When AgAu2Te4 (I4_1/a) is calculated with r²SCAN+rVV10, the nearest neighbours (Au–Te) is 2.68 Å and the nearest neighbours (Ag–Te) is 2.84 Å.
We ran r2SCAN on CuSc2Y (Cmcm) and found that its nearest neighbours (Sc–Cu) is 2.58 Å and its nearest neighbours (Y–Cu) is 2.85 Å.
We ran r²SCAN+U on CrO8P2Sb (P2_1/m) and found that its nearest neighbours (P–O) is 1.48 Å, its nearest neighbours (Cr–O) is 1.93 Å and its nearest neighbours (Sb–O) is 2.01 Å.
When CrFe14Si (Cmmm) is calculated with r2SCAN, the nearest neighbours (Fe–Fe) is 2.45 Å, the nearest neighbours (Cr–Fe) is 2.48 Å and the nearest neighbours (Fe–Si) is 2.48 Å.
We ran r2SCAN on Ba2BiPt4Sn3 (P-4m2) and found that its nearest neighbours (Pt–Sn) is 2.69 Å, its nearest neighbours (Pt–Bi) is 2.79 Å and its nearest neighbours (Ba–Pt) is 3.54 Å.
We ran r²SCAN+U+rVV10 on C2H14Mn2N2O10P2 (P1) and found that its nearest neighbours (H–O) is 0.98 Å, its nearest neighbours (N–H) is 1.03 Å, its nearest neighbours (H–C) is 1.09 Å, its nearest neighbours (P–O) is 1.53 Å and its nearest neighbours (Mn–O) is 2.10 Å.
We ran r2SCAN on CuPt2Ti (Pmmn) and found that its nearest neighbours (Ti–Pt) is 2.63 Å and its nearest neighbours (Pt–Cu) is 2.68 Å.
We ran r²SCAN+rVV10 on K2NpSe3 (C2/m) and found that its nearest neighbours (Np–Se) is 2.85 Å and its nearest neighbours (K–Se) is 3.13 Å.
We ran r2SCAN on MnNbSe4V (Cm) and found that its nearest neighbours (Nb–Se) is 2.52 Å, its nearest neighbours (V–Se) is 2.55 Å and its nearest neighbours (Mn–Se) is 2.62 Å.
When CeO8PuY2 (Pmmm) is calculated with r²SCAN+U, the nearest neighbours (Pu–O) is 2.15 Å, the nearest neighbours (Ce–O) is 2.32 Å and the nearest neighbours (Y–O) is 2.32 Å.
When AgBr4CaLi (Imma) is calculated with r²SCAN+rVV10, the nearest neighbours (Ag–Br) is 2.62 Å, the nearest neighbours (Li–Br) is 2.71 Å and the nearest neighbours (Ca–Br) is 2.86 Å.
When Nb7O21Sr6 (R-3) is calculated with r2SCAN, the nearest neighbours (Nb–O) is 1.99 Å and the nearest neighbours (Sr–O) is 2.77 Å.
We ran r2SCAN on MnO12Pu3Tl4 (Im-3m) and found that its nearest neighbours (Pu–O) is 1.97 Å, its nearest neighbours (Mn–O) is 2.26 Å and its nearest neighbours (Tl–O) is 3.00 Å.
We ran r²SCAN+rVV10 on Ac3Rb4Se8Y (R-3m) and found that its nearest neighbours (Y–Se) is 2.94 Å, its nearest neighbours (Ac–Se) is 3.10 Å and its nearest neighbours (Rb–Se) is 3.44 Å.
When AgBe2Cl6Na (C2/c) is calculated with r2SCAN, the nearest neighbours (Be–Cl) is 1.98 Å, the nearest neighbours (Ag–Cl) is 2.68 Å and the nearest neighbours (Na–Cl) is 2.71 Å.
When AcPaRb2Te4 (P2/m) is calculated with r²SCAN+rVV10, the nearest neighbours (Pa–Te) is 3.20 Å, the nearest neighbours (Ac–Te) is 3.32 Å and the nearest neighbours (Rb–Te) is 3.59 Å.
When GaPdRhZn (F-43m) is calculated with r2SCAN, the nearest neighbours (Pd–Zn) is 2.61 Å, the nearest neighbours (Rh–Ga) is 2.61 Å and the nearest neighbours (Rh–Zn) is 2.61 Å.
When Mg2PdSn (P6_3/mmc) is calculated with r2SCAN, the nearest neighbours (Pd–Sn) is 2.67 Å and the nearest neighbours (Mg–Pd) is 2.79 Å.
We ran r²SCAN+rVV10 on NH4OCN (P4/nmm) and found that its nearest neighbours (H–N) is 1.03 Å, its nearest neighbours (C–N) is 1.20 Å and its nearest neighbours (C–O) is 1.20 Å.
We ran r2SCAN on Al2B6Fe21 (Fm-3m) and found that its nearest neighbours (Fe–B) is 2.10 Å, its nearest neighbours (Fe–Fe) is 2.34 Å and its nearest neighbours (Fe–Al) is 2.50 Å.
When B12Ba2H12 (Fm-3) is calculated with r2SCAN, the nearest neighbours (B–H) is 1.21 Å and the nearest neighbours (Ba–H) is 2.86 Å.
We ran r2SCAN on Ga6HfZn (P4/mmm) and found that its nearest neighbours (Zn–Ga) is 2.79 Å, its nearest neighbours (Ga–Ga) is 2.82 Å and its nearest neighbours (Hf–Ga) is 2.90 Å.
We ran r²SCAN+rVV10 on PuRb4Te8U3 (R-3m) and found that its nearest neighbours (Pu–Te) is 3.18 Å, its nearest neighbours (U–Te) is 3.18 Å and its nearest neighbours (Rb–Te) is 3.63 Å.
When CsFe2I8Tl (P-3) is calculated with r²SCAN+U+rVV10, the nearest neighbours (Fe–I) is 2.55 Å, the nearest neighbours (Tl–I) is 3.39 Å and the nearest neighbours (Cs–I) is 4.26 Å.
We ran r2SCAN on K2O7Tl4 (P-31m) and found that its nearest neighbours (Tl–O) is 2.09 Å and its nearest neighbours (K–O) is 3.01 Å.
We ran r2SCAN on SrAgGa3 (Cmcm) and found that its nearest neighbours (Ag–Ga) is 2.61 Å, its nearest neighbours (Ga–Ga) is 2.62 Å and its nearest neighbours (Sr–Ga) is 3.27 Å.
We ran r2SCAN on ordered CaMg0.5Zn1.5 (R-3m) and found that its nearest neighbours (Mg–Zn) is 2.82 Å and its nearest neighbours (Ca–Zn) is 3.32 Å.
When Li4O6PdPu (C2) is calculated with r²SCAN+U, the nearest neighbours (Li–O) is 1.98 Å, the nearest neighbours (Pd–O) is 2.03 Å and the nearest neighbours (Pu–O) is 2.20 Å.
When Ca2LaRu (Pnma) is calculated with r2SCAN, the nearest neighbours (La–Ru) is 2.37 Å and the nearest neighbours (Ca–Ru) is 3.18 Å.
When HfPd2Si2 (I4/mmm) is calculated with r2SCAN, the nearest neighbours (Si–Si) is 2.26 Å, the nearest neighbours (Pd–Si) is 2.42 Å and the nearest neighbours (Hf–Si) is 2.99 Å.
When Cs2MgSb2Zn (Ibam) is calculated with r²SCAN+rVV10, the nearest neighbours (Zn–Sb) is 2.80 Å, the nearest neighbours (Mg–Sb) is 2.91 Å and the nearest neighbours (Cs–Sb) is 3.67 Å.
We ran r²SCAN+U+rVV10 on CsCuFe2I8 (C2/m) and found that its nearest neighbours (Fe–I) is 2.56 Å, its nearest neighbours (Cu–I) is 2.69 Å and its nearest neighbours (Cs–I) is 3.84 Å.